At the HSE06 level, KGa5SnP6 in P3m1 (temperature: 300) shows a lattice part of the thermal conductivity parallel to c at room temperature (Boltzmann transport theory, HSE06 hybrid DFT) of 2.77 W m-1 K-1.
At the HSE06 level, NdBiTeO6 in P2_12_12_1 (temperature: 300) shows a lattice part of the thermal conductivity parallel to c at room temperature (Boltzmann transport theory, HSE06 hybrid DFT) of 1.74 W m-1 K-1.
According to HSE06, Ir4Ga8Si in Cmce (temperature: 300) has a lattice part of the thermal conductivity parallel to c at room temperature (Boltzmann transport theory, HSE06 hybrid DFT) of 4.61 W m-1 K-1 and an increase in lattice thermal conductivity on isotopic purification at room temperature (HSE06) of 0.4 %.
According to HSE06, K2MgV2O7 in P-42_1m (temperature: 300) has a lattice part of the thermal conductivity parallel to c at room temperature (Boltzmann transport theory, HSE06 hybrid DFT) of 0.58 W m-1 K-1.
According to HSE06, ZrSiO4 in I4_1/amd (temperature: 300) has a lattice part of the thermal conductivity parallel to c at room temperature (Boltzmann transport theory, HSE06 hybrid DFT) of 23.73 W m-1 K-1. In the lab, ZrSiO4 (I41/amd) shows a thermal conductivity of 4.05 W/(m K) (zircon, single crystal, along c, 311 K, natural mineral, high vacuum apparatus).
At the HSE06 level, LaOS in Cmce (temperature: 300) shows a lattice part of the thermal conductivity parallel to c at room temperature (Boltzmann transport theory, HSE06 hybrid DFT) of 6.79 W m-1 K-1.
According to HSE06, ordered BeSe0.25S0.75 in P-43m (temperature: 300) has a lattice part of the thermal conductivity parallel to c at room temperature (Boltzmann transport theory, HSE06 hybrid DFT) of 78.06 W m-1 K-1.
According to HSE06, cubic Y2O3 in Ia-3 (temperature: 300) has a lattice part of the thermal conductivity parallel to c at room temperature (Boltzmann transport theory, HSE06 hybrid DFT) of 12.93 W m-1 K-1. Measurements on it find a thermal conductivity of 13.4 W/(m K) (single crystal, 298 K).
At the HSE06 level, 4H-GaP in P6_3mc (temperature: 300) shows a lattice part of the thermal conductivity parallel to c at room temperature (Boltzmann transport theory, HSE06 hybrid DFT) of 85.00 W m-1 K-1. Measurements on GaP (zincblende, F-43m) find a thermal conductivity of 0.8 W/(cm K) (300 K).
At the HSE06 level, Li2CuVS4 in P-42m (temperature: 300) shows a lattice part of the thermal conductivity parallel to c at room temperature (Boltzmann transport theory, HSE06 hybrid DFT) of 9.99 W m-1 K-1.
At the HSE06 level, Si2ON2 in Imm2 (temperature: 300) shows a lattice part of the thermal conductivity parallel to c at room temperature (Boltzmann transport theory, HSE06 hybrid DFT) of 76.04 W m-1 K-1.
According to HSE06, CuBe2BS4 in I-4 (temperature: 300) has a lattice part of the thermal conductivity parallel to c at room temperature (Boltzmann transport theory, HSE06 hybrid DFT) of 20.76 W m-1 K-1.